Calculated properties

formula & symmetry & case & functional & remark & result & measured \\
\hline
MoS3SeSn & P3m1 & - & PBE+D3(BJ) & - & volume 20.1 Å³/atom & - \\
TaNbCN & P3m1 & +2.4% uniaxial strain along [0001], other dimensions held & AM05 & - & density of states within about 0.2 eV of the Fermi level 0.548 states/eV per atom; mean Fermi velocity 3.605 10⁵ m/s & - \\
AgMg2Pd & P4/mmm & +3.6% equibiaxial strain in (110) & DFT (PBEsol) & without LO-TO splitting & top optical phonon 265 cm-1 & - \\
AsFeInN & P3m1 & - & r2SCAN+rVV10 & doubtful & mean Fermi velocity 5.836 10⁵ m/s & - \\
ScInAl2O6 & R3 & -3% biaxial strain in the (0001) plane & DFT (PBEsol) & - & energy relative to the unstrained cell 28.52 meV/atom; mean in-plane stress, positive in tension -15.44 GPa & - \\
CdLi2Pb & Fm-3m & - & DFT (PBE) & - & lowest optical phonon at the zone centre (negative if imaginary) 71.21 cm⁻¹ & - \\
ordered Cd0.75Zn0.25Se & Cm & +1% equibiaxial strain in (010) & SevenNet-0 (machine-learned potential) & - & volume 28.6 Å³/atom & - \\
orthorhombic BaO3Ti & - & +2% [010] uniaxial strain & HSEsol & - & calculated band gap 3.92 eV & BaO3Ti (P4mm): band gap 3.2 eV (undoped) \\
ferroelectric LiNbO3 & - & - & DFT (LDA) & - & energy relative to the R-3c structure -25.67 meV/atom & - \\
AsO7SbSi & P63 & +2.4% equibiaxial strain in (11-20) & PET-MAD-S 1.6 (machine-learned potential) & - & energy relative to the unstrained cell 8.051 meV/atom; mean in-plane stress, positive in tension 3.929 GPa & - \\
CSi & Cm & - & DFT (PBE) & - & lattice constant a 10.99 Å; lattice constant b 2.804 Å; lattice constant c 4.547 Å; density 3.130 g/cm³; mean distance to the nearest neighbour 1.753 Å; β of the conventional cell 114.4 ° & CSi (α, P63mc): density 3.2 g/cm³ (ceramic, sintered) \\
Au2BiO4Sc & P-3m1 & -0.75% equibiaxial strain in (0001) & LAK & - & calculated band gap 1.75 eV & - \\
NbPt2 & Immm & - & vdW-DF-cx & - & energy of formation -0.74 eV/atom & - \\
NbSSe & P-3m1 & - & DFT (LDA) & - & volume 19.7 Å³/atom & - \\
Co2Pd5Pt & Pm & - & MACE-MPA-0 (machine-learned potential) & - & shear modulus (Hill average) 67.45 GPa; Young's modulus (Hill average) 179.7 GPa & - \\
Ag2HgBi & F-43m & - & PET-MAD-S 1.6 (machine-learned potential) & - & lowest optical phonon at the zone centre (negative if imaginary) 39.79 cm⁻¹ & - \\